At the r²SCAN level, Bi diffusion via vacancies in VN (P-6m2) (substituting for V, as a complex with a vacant V site) (remark: not checked against measurements; a structure wasn't relaxed in its final electronic state) shows a solute–vacancy binding enthalpy at 0 K (positive when the pair is bound) of 1.15 eV.
At the optB86b-vdW on r²SCAN geometries level, Nb on Al's site in ScAl (Pm-3m) (rich limits set by the pure elements or spontaneous vacancies, ignoring other compounds) (remark: not checked against measurements) shows a heat of solution of bulk niobium at the Sc-rich limit of -0.60 eV and a heat of solution of bulk niobium at the Al-rich limit of 0.35 eV.
According to r²SCAN+rVV10, a surface Pt atom (bonded to H and 9 Pt, and to Si of the adsorbate; 0.1 Å above the adsorbate-free surface's top heavy atom; one of 2 alike) beside reacted SiH4 (split into SiH (on Pt) and 3 × H (on Pt)) on bare Pt(111) (coverage 0.94 per nm²) (remark: other products may be lower) has a bonded Pt–H distance of 1.84 angstrom, a shortest Pt-Pt bond distance of 2.79 angstrom, a Pt-Pt bond length (max) of 2.87 angstrom and a Pt(surface)-Si(adsorbate) bond distance of 2.28 angstrom.
At the PBEsol level, Ca,W-codoped polar orthorhombic Hf0.5Zr0.5O2 (Pca2₁) with 3.12% Ca and 3.12% W on the cation sites (cell relaxed to zero stress, single Hf15Zr15CaWO64 SQS, lowest-energy polarization inversion path found with no imposed uniformity, 32 f.u.) (remark: not checked against measurements) shows a ΔEsw (switching barrier) of 34.5 meV per formula unit.